First-principles data

* rhombohedral Pb2Zn(BO3)2 (R-3): HSE06 calculated Eg^dir 4.36 eV
* (100) tetragonal chromium manganese tin carbide CrMn2SnC surface (P4/mmm): RPBE RPBE adsorption energy of H -0.24 eV, adsorption energy of CH3 calculated with the RPBE functional 1.07 eV, RPBE adsorption energy of H relative to that of CH3 -1.31 eV
* Hf dissolved in Rh at 800°C under −0.8 GPa: PBEsol barriers and modes in the five-frequency model (remark: positive pressure is hydrostatic tension) log₁₀[D_solute/(cm² s⁻¹)] -19.93
* (221) cubic Sr-Pd compound SrPd3 surface (Pm-3m): PBE surface formation energy 0.64 J/m2
* monoclinic thallium indium chloride TlInCl6 (C2/m): r2SCAN+rVV10 formation energy -1.17 eV/atom
* rhombohedral hafnium copper tin antimonide Hf3Cu3Sn3Sb (R3c): r²SCAN volumetric mass density 10.42 g/cm^3, E_compound − E_competing phases 82 meV per atom, crystal binding energy relative to isolated atoms 4.53 eV/atom, density of states at the Fermi level 0.04 per eV per atom
* Hg(HF)(AsF6)2 (P21/c), Se on As's site: the study of a defect in HSE06 (on r2SCAN's structures) defect acceptor ionization energy EA − EV calculated with HSE06 3.85 eV, distance of the deepest charge transition level from the closer band edge, calculated with HSE06 1.83 eV, EC − ED of the dopant (HSE06) 1.83 eV
* orthorhombic barium bismuth oxide Ba2Bi2O5 (Pbam): HSE06 calculated Eg^dir 1.67 eV
* tetragonal bismuth thorium nitride BiTh2N2 (I4/mmm): HSE06 net magnetization 0.00 μ_B/atom
* Ba3MgTe2S3 (P63/mcm): r2SCAN+rVV10 formation energy -1.92 eV/atom
* CaP2O4F4 (C2/c): r²SCAN calculated Eg^dir 6.67 eV
* (110) cubic Zr-Re-Cu compound Zr2ReCu surface (Fm-3m): r2SCAN+rVV10 work function φ 4.09 eV
* (110) cubic Ca-Ni-Pd compound Ca2NiPd surface (Fm-3m): r2SCAN+rVV10 work function φ 2.98 eV
* hexagonal titanium rhenium osmium nitride TiRe4OsN2 (P-6m2): PBEsol V/N 12.0 Å^3/atom
* rhombohedral calcium magnesium oxide CaMgO2 (R-3m): HSE06 calculated Eg 6.05 eV
* Si dissolved in Cu at 430°C under +0.4 GPa: our DFT code (LDA) (remark: positive pressure is hydrostatic tension) binding energy between a solute atom and a vacancy 0.205 eV, exchange barrier 0.668 eV, relaxation volume per solute atom 1.09 Å3, log₁₀[D_solute/(cm² s⁻¹)] -15.93
* Lu2Te3 (Fddd): r2SCAN+rVV10 formation energy -1.55 eV/atom
* K2ZrBr2Cl4 (C2/m): r2SCAN+rVV10 volumetric mass density 2.99 g/cm^3, E_compound − E_competing phases 7 meV per atom, crystal binding energy relative to isolated atoms 3.92 eV/atom
* SiC: 4H-SiC with 1 B, 2 C and 1 N added, and 1 Si removed, in charge state +1, structure 069fa0: r²SCAN E_rel (start = 0) -3.82 eV
* Ca2Si (P63/mmc), (11-21) surface: r²SCAN surface formation energy 0.88 J/m2
* tetragonal U-Fe-Al compound UFe8Al4 (I4/mmm): r²SCAN formation energy -0.13 eV/atom
* Na2Be2O3 (P21/c): r²SCAN depth of the in-gap state of the self-trapped hole 2.60 eV, self-trapping energy for holes 0.86 eV
* trigonal Pd3As2Se2 (P-3m1): r²SCAN V/N 18.7 Å^3/atom
* GaP with 1.2×10¹⁶ cm⁻³ Mg at +0.44% strain: effective-mass theory with HSE06 parameters and dopant level (remark: the next with an even envelope) splitting ΔE to the next level 25.4 meV
* GaSb:Be ([Be] = 10^15.8 cm⁻³, growth temperature 550 °C, anion share 1): VASP (PBEsol with hybrid band edges) log₁₀ of the valence-band hole concentration in cm⁻³ 17.38, log10(compensating charge concentration [cm^-3]) 14.66, supersaturation of the dopant -1.08 eV
* (112) tetragonal YbNi2B2C surface (I4/mmm), without spin polarization: r²SCAN surface formation energy 1.72 J/m2
* Nb7B4C4 (Immm): r²SCAN net magnetization 0.00 μ_B/atom
* orthorhombic yttrium zirconium silicide YZrSi2 (Pmmn), He at an interstitial site: r²SCAN He binding energy (one added atom) -1.61 eV, change in cell volume induced by one extra helium atom 3.2 Å3, change in total magnetic moment of the cell on adding one He atom 0.00 μB
* (0001) hexagonal Ba3MgS3Cl2 surface (P63/mcm): r2SCAN+rVV10 surface formation energy 0.60 J/m2
* (0001) rhombohedral calcium mercury bromide Ca2HgBr6 surface (R-3), against: CdTe: DD-RSH-CAM, with the vacuum from r2SCAN+rVV10 depth of the valence band maximum below the vacuum level from DD-RSH-CAM 8.87 eV, EA (DD-RSH-CAM) 3.99 eV
* α-NaVO3: r²SCAN electron self-trapping energy 0.69 eV, energy of the self-trapped electron level below the conduction band edge 1.61 eV, depth of the self-trapped electron level on V 1.61 eV
* trigonal MgAl6SiC4O4 (P3m1): r²SCAN net magnetization 0.00 μ_B/atom